According to mBEEF, V3C (Pmmn) has a density of electronic states g(E) within roughly 0.2 eV on either side of the Fermi level of 0.564 states/eV per atom.

At the r²SCAN level, SrRhBr6 (R-3m) shows a density of electronic states g(E) within roughly 0.2 eV on either side of the Fermi level of 0.722 states/eV per atom, a spin polarization ratio near the Fermi energy of -92.16 % and a largest local spin magnetic moment μ_spin of 0.513 μ_B.

According to BEEF-vdW, Ti2ZnN MAX phase (+1% biaxial strain parallel to (0001)) has a density of electronic states g(E) within roughly 0.2 eV on either side of the Fermi level of 0.523 states/eV per atom, a strain-induced change in total energy of 2.249 meV per atom and an average in-plane stress (tensile positive) of 3.028 GPa.

According to r²SCAN-L, WS2 (R-3m) has a density of electronic states g(E) within roughly 0.2 eV on either side of the Fermi level of 0.410 states/eV per atom and an average Fermi velocity of 4.421 10⁵ m/s.